According to r²SCAN with HSE06 band edges, N on Se's site in AgCu2PSe4 in I-42m (in the growth that favours it most) has a formation energy (E_F = E_g/2) of 1.95 eV.
According to r²SCAN, LaPt₂Si₂(1 0 1) in P4/nmm (terminated by a half layer of La, with PtSi beneath) has an outward shift δz of outer La atoms with respect to mid-slab of -0.19 Å.
According to r²SCAN with HSE06 band edges, Be vacancy in Zn2BeO3 in Imm2 (remark: further charges may be stable) has a number of unpaired electrons per defect of charge +2 of 2, a number of unpaired electrons per defect of charge 0 of 2, a number of unpaired electrons per defect of charge -1 of 1 and a number of unpaired electrons per defect of charge -2 of 0.00.
According to r²SCAN, a neutral sulfur-site vacancy in Na₂PdS₂ in Cmc2₁ (site 4a at 0 0.22 0.49, S-rich) has a defect formation enthalpy ΔH_f of 2.5 eV.
According to r²SCAN+rVV10 with HSE06 band edges, In vacancy in Ag2In2TeSe3 in C2 (remark: further charges may be stable) has a zero-phonon energy for electron capture at a centre of charge +1 of 0.70 eV, a relaxation energy for electron capture in charge state +1 of 0.97 eV, a mean energy of the phonons coupled to electron capture by a center of charge +1 of 11 meV, a lower bound on the electron–phonon coupling strength (Huang–Rhys S) for electron capture at defect charge +1 of 90.3 and a classical ΔE_b for nonradiative electron capture at charge +1 of 0.02 eV.
According to r²SCAN, LaScF₆(1 1 0) in Fm3̄m (terminated by 2 F, with LaScF₂ beneath) has an occupied surface-state energy relative to the VBM of 2.35 eV, an offset of the empty surface band minimum below the bulk CBM of 1.09 eV and a mean tensile surface stress (τ_11 + τ_22)/2 of 0.0 N/m.
At the PBE0 level, substitutional aluminum on the silicon site neighboring substitutional aluminum on the silicon site in β-Si₃N₄ shows an association energy ((Al_Si–Al_Si)[0] from Al_Si[0] + Al_Si[0], > 0 is attractive) of 0.21 eV, an association energy ((Al_Si–Al_Si)[-] from Al_Si[-] + Al_Si[0], > 0 is attractive) of 0.27 eV and an association energy ((Al_Si–Al_Si)[2-] from Al_Si[-] + Al_Si[-], > 0 is attractive) of -0.74 eV.
According to r²SCAN, Al on Zn's site next to Na on Zn's site in zinc-blende ZnS in F-43m has an E(d = 5.39 Å) − E(nearest pair) for q = 0 (lowest found) of 0.18 eV.
At the r²SCAN+rVV10 with HSE06 band edges level, Co on Sb's site in orthorhombic Sb2Se3 in Pnma (site 4c at 0.36 0.25 0.96) shows a number of unpaired electrons per defect of charge +1 of 3, a number of unpaired electrons per defect of charge 0 of 0.00, a number of unpaired electrons per defect of charge -1 of 3, a number of unpaired electrons per defect of charge -2 of 2 and a number of unpaired electrons per defect of charge -3 of 1.
At the r²SCAN with HSE06 band edges level, an oxygen-site vacancy in Sr₇Zr(BO₃)₆ in R3̄ (site 18f at 0.01 0.74 0.8) shows a number of unpaired electrons per defect of charge +2 of 0.00, a number of unpaired electrons per defect of charge +1 of 1, a number of unpaired electrons per defect of charge 0 of 0.00 and a number of unpaired electrons per defect of charge -1 of 1.
At the r²SCAN+rVV10 level, AlTe in R3m shows an E_exf per unit area of 13.9 meV/Å^2, an E_exfol/atom of 50 meV atom⁻¹ and a depth of the monolayer valence band maximum below the vacuum level of 5.58 eV.
At the HSE06 level, a selenium-site vacancy in tetradymite-type Sb₂Te₂Se shows a (2+/+) double donor level above the valence band of 0.35 eV, a (2+/+) double donor level below the conduction band of 0.00 eV, a (+/0) donor level above the valence band of 0.35 eV and a (+/0) donor level below the conduction band of 0.00 eV.